GGA-PBE run on AlInAsP in P3m1, No. 156, Si-on-As substitution (SiAs), 1 in 9 finished: computed widest DOS gap near the Fermi level EF = 0.958 eV, computed E_LUMO − E_HOMO = 0.000 eV
HSE06@PBE run on zinc-blende ZnS in F-43m, Se substituting for S, 1 in 16 finished: computed widest DOS gap near the Fermi level EF = 3.308 eV, computed E_LUMO − E_HOMO = 3.308 eV [lab value: undoped ZnS (zinc blende, F-43m): band gap 3.68 eV (direct, bulk)]
PBE+D4 run on Si2CO6 in C2, No. 5, neutral H interstitial defect (H_i), 36-atom cell finished: computed widest DOS gap near the Fermi level EF = 2.950 eV, computed E_LUMO − E_HOMO = 1.829 eV
PBE+D3 run on cadmium diphosphide (CdP2) in I4122, No. 98, Ag-on-Cd substitution (AgCd), 25% Ag finished: computed widest DOS gap near the Fermi level EF = 0.526 eV, computed E_LUMO − E_HOMO = 0.000 eV [lab value: undoped CdP2 (phase not stated): band gap 1.93 eV (approximate)]
HSE06@PBE run on K6Cl5Br in P2/m, No. 10 finished: computed widest DOS gap near the Fermi level EF = 5.815 eV, computed E_LUMO − E_HOMO = 5.815 eV
optB88-vdW run on AlScInYO6 in R3, No. 146, Sn-on-Al substitution (SnAl), 1 in 4 finished: computed widest DOS gap near the Fermi level EF = 2.989 eV, computed E_LUMO − E_HOMO = 0.000 eV
r2SCAN+D4 run on Bi3SbTe6 in R3m finished: computed widest DOS gap near the Fermi level EF = 0.557 eV, computed E_LUMO − E_HOMO = 0.557 eV
PW91 run on Al2In2As2SbP in Pm, No. 6 finished: computed widest DOS gap near the Fermi level EF = 0.286 eV, computed E_LUMO − E_HOMO = 0.286 eV